| Formula | Space group | experiment | Theory | Remark | Density [g/cm³] |
|---|---|---|---|---|---|
| C10H8CaO11Zn | P2/c | - | r2SCAN+rVV10 | - | 2.28 |
| Cu2Ti3Sb(PO4)6 | R3 | - | r2SCAN+U | - | 3.54 |
| Ba5Ag2Bi | I4/mcm | - | DFT-r2SCAN | - | 5.59 |
| indium orthovanadate | I41/amd | InVO4 (phase not stated): density = 4.61 g/cm³ (crystalline phase) | DFT-r2SCAN | - | 5.20 |
| RbCuCrF6 | C2 | - | r2SCAN+U | - | 3.88 |
| Ba2RhAuZn6 | Fm-3m | - | DFT-r2SCAN | - | 6.79 |
| 6H-perovskite Ba3CaSb2O9 | - | - | DFT-r2SCAN | - | 5.98 |
| Sc3Co8Ga | R3m | - | DFT-r2SCAN | elastically unstable | 6.99 |
| BaFe2IrO6(O2) | C2/m | - | r2SCAN+U | elastically unstable | 6.06 |
| Li5SbS3I2 | Pnnm | - | DFT-r2SCAN | - | 3.15 |
| Y2Pd4CuAs3 | P-4m2 | - | DFT-r2SCAN | - | 8.20 |
| Sb3AsTe6 | P21/m | - | r2SCAN+rVV10 | - | 5.96 |
| La2In3Sn | Pmm2 | - | DFT-r2SCAN | - | 6.97 |
| FeRhF | P2/m | - | DFT-r2SCAN | elastically unstable | 7.99 |
| K2Cu2Br5 | Ima2 | - | r2SCAN+rVV10 | - | 3.89 |
| Ni3GeSe2S2 | C2 | - | DFT-r2SCAN | - | 5.25 |
| FeIr4Ga3 | P4/mmm | - | DFT-r2SCAN | - | 15.6 |
| In5Ga5Sn | P-6m2 | - | DFT-r2SCAN | - | 6.76 |
| CeIrIn2 | Cmcm | - | DFT-r2SCAN | - | 10.2 |
| Cu3Co(PO4)4 | Pm | - | r2SCAN+U | - | 3.55 |
| CdGe2Br6 | C2/m | - | r2SCAN+rVV10 | - | 4.69 |
| SrNi3Rh4O12 | Im-3 | - | r2SCAN+U | - | 6.93 |
| Sr4RhSb | C2/c | - | DFT-r2SCAN | - | 4.38 |
| Sr2V(BO3)2 | R-3m | - | r2SCAN+U | - | 4.45 |